At the r²SCAN level, La₆Ag₂O (No. 14) shows a mean net atomic charge of La from Bader analysis of 0.82 e, a mean net atomic charge of Ag from Bader analysis of -1.68 e and a mean net atomic charge of O from Bader analysis of -1.45 e.
At the r²SCAN level, Fe₁₅Co (No. 221) shows a mean net atomic charge of Fe from Bader analysis of 0.02 e and a mean net atomic charge of Co from Bader analysis of -0.26 e.
At the r2SCAN+U level, KCu₄MgV₃O₁₃ (No. 11) shows a mean net atomic charge of K from Bader analysis of 0.88 e, a mean net atomic charge of Cu from Bader analysis of 1.26 e, a mean net atomic charge of Mg from Bader analysis of 1.77 e, a mean net atomic charge of V from Bader analysis of 2.28 e and a mean net atomic charge of O from Bader analysis of -1.12 e.
At the r²SCAN level, Sc₃PtAuIn₃ (No. 174) shows a mean net atomic charge of Sc from Bader analysis of 1.58 e, a mean net atomic charge of Pt from Bader analysis of -1.93 e, a mean net atomic charge of Au from Bader analysis of -1.58 e and a mean net atomic charge of In from Bader analysis of -0.41 e.
At the r2SCAN+rVV10 level, C₆H₁₆FeN₂O₆P₂ (No. 2) shows a mean net atomic charge of N from Bader analysis of -0.09 e, a mean net atomic charge of H from Bader analysis of 0.21 e, a mean net atomic charge of Fe from Bader analysis of 0.74 e, a mean net atomic charge of C from Bader analysis of -0.24 e, a mean net atomic charge of P from Bader analysis of 1.65 e and a mean net atomic charge of O from Bader analysis of -0.97 e.
At the r2SCAN+rVV10 level, Cs₂GeTe₃ (No. 12) shows a mean net atomic charge of Cs from Bader analysis of 0.78 e, a mean net atomic charge of Ge from Bader analysis of 0.47 e and a mean net atomic charge of Te from Bader analysis of -0.68 e.
According to r2SCAN+rVV10, C22H26Cl2N6Pd (P-1) has a mean net atomic charge of N from Bader analysis of -0.57 e, a mean net atomic charge of H from Bader analysis of 0.06 e, a mean net atomic charge of Pd from Bader analysis of 0.58 e, a mean net atomic charge of C from Bader analysis of 0.11 e and a mean net atomic charge of Cl from Bader analysis of -0.58 e.
According to r²SCAN, MnPd₂Pt₈ (No. 12) has a mean net atomic charge of Mn from Bader analysis of 1.13 e, a mean net atomic charge of Pd from Bader analysis of 0.12 e and a mean net atomic charge of Pt from Bader analysis of -0.17 e.
According to r²SCAN, NiPtZnAl (No. 216) has a mean net atomic charge of Ni from Bader analysis of -0.43 e, a mean net atomic charge of Pt from Bader analysis of -2.08 e, a mean net atomic charge of Zn from Bader analysis of 0.48 e and a mean net atomic charge of Al from Bader analysis of 2.03 e.
At the r²SCAN level, Mg2Ni2AuZn5 (P4/mbm) shows a mean net atomic charge of Mg from Bader analysis of 1.58 e, a mean net atomic charge of Ni from Bader analysis of -0.90 e, a mean net atomic charge of Au from Bader analysis of -0.94 e and a mean net atomic charge of Zn from Bader analysis of -0.08 e.
At the r²SCAN level, ErCoC (P42/mmc) shows a mean net atomic charge of Er from Bader analysis of 1.74 e, a mean net atomic charge of Co from Bader analysis of -0.06 e and a mean net atomic charge of C from Bader analysis of -1.67 e.
At the r²SCAN level, Ag₆In₂Al (No. 15) shows a mean net atomic charge of Ag from Bader analysis of -0.31 e, a mean net atomic charge of In from Bader analysis of 0.37 e and a mean net atomic charge of Al from Bader analysis of 1.12 e.
At the r²SCAN level, Mg2Pt (I4/mcm) shows a mean net atomic charge of Mg from Bader analysis of 1.46 e and a mean net atomic charge of Pt from Bader analysis of -2.93 e.
At the r²SCAN level, Mn₄Ni₁₅Zn (No. 123) shows a mean net atomic charge of Mn from Bader analysis of 0.68 e, a mean net atomic charge of Ni from Bader analysis of -0.20 e and a mean net atomic charge of Zn from Bader analysis of 0.31 e.
At the r²SCAN level, Ba₆Y₂Ti₄O₁₇ (No. 194) shows a mean net atomic charge of Ba from Bader analysis of 1.59 e, a mean net atomic charge of Y from Bader analysis of 2.21 e, a mean net atomic charge of Ti from Bader analysis of 2.24 e and a mean net atomic charge of O from Bader analysis of -1.35 e.
At the r2SCAN+rVV10 level, LaMnInS₃ (No. 11) shows a mean net atomic charge of La from Bader analysis of 1.90 e, a mean net atomic charge of Mn from Bader analysis of 1.17 e, a mean net atomic charge of In from Bader analysis of 0.63 e and a mean net atomic charge of S from Bader analysis of -1.23 e.
At the r2SCAN+U+rVV10 level, KZnCrCl₆ (No. 163) shows a mean net atomic charge of K from Bader analysis of 0.88 e, a mean net atomic charge of Zn from Bader analysis of 1.24 e, a mean net atomic charge of Cr from Bader analysis of 1.68 e and a mean net atomic charge of Cl from Bader analysis of -0.63 e.
According to r2SCAN+rVV10, AsTe5 (Cmmm) has a mean net atomic charge of As from Bader analysis of 0.15 e and a mean net atomic charge of Te from Bader analysis of -0.03 e.
At the r2SCAN+rVV10 level, KTlB2Cl8 (R-3) shows a mean net atomic charge of K from Bader analysis of 0.89 e, a mean net atomic charge of Tl from Bader analysis of 0.81 e, a mean net atomic charge of B from Bader analysis of 2.05 e and a mean net atomic charge of Cl from Bader analysis of -0.72 e.
At the r²SCAN level, Sr₂RhSbO₆ (No. 14) shows a mean net atomic charge of Sr from Bader analysis of 1.63 e, a mean net atomic charge of Rh from Bader analysis of 1.41 e, a mean net atomic charge of Sb from Bader analysis of 3.03 e and a mean net atomic charge of O from Bader analysis of -1.28 e.
According to r²SCAN, Ba₃Mg₇Ag₄ (No. 12) has a mean net atomic charge of Ba from Bader analysis of 1.09 e, a mean net atomic charge of Mg from Bader analysis of 0.86 e and a mean net atomic charge of Ag from Bader analysis of -2.33 e.
At the r²SCAN level, Ca₅YbO₆ (No. 12) shows a mean net atomic charge of Ca from Bader analysis of 1.50 e, a mean net atomic charge of Yb from Bader analysis of 1.62 e and a mean net atomic charge of O from Bader analysis of -1.52 e.
According to r2SCAN+rVV10, Ag₆SeCl₁₂ (No. 148) has a mean net atomic charge of Ag from Bader analysis of 0.73 e, a mean net atomic charge of Se from Bader analysis of 1.24 e and a mean net atomic charge of Cl from Bader analysis of -0.47 e.
At the r²SCAN level, Fe₃Ni₇Pd₂ (No. 12) shows a mean net atomic charge of Fe from Bader analysis of 0.50 e, a mean net atomic charge of Ni from Bader analysis of -0.08 e and a mean net atomic charge of Pd from Bader analysis of -0.49 e.